Simulation summary

- FeSiB in C2/m: phonons alone in PBEsol, with the spins held in order, at 300 K phonon-limited electron mean free path at 300 K 6.6 nm, phonon-limited electrical resistivity at 300 K 81.30 micro-ohm cm